Computed values

* gaseous Ge(dmamp), name: (1-dimethylamino-2-methyl-2-propoxo)germanium: ωB97M-V//ωB97X-D3(BJ) Ge 4p character of the excess-electron orbital in the rearranged anion 90 %, O 2p character of the excess-electron orbital in the rearranged anion 7 %, √⟨r²⟩ for the orbital holding the added electron in the rearranged anion 2.1 Å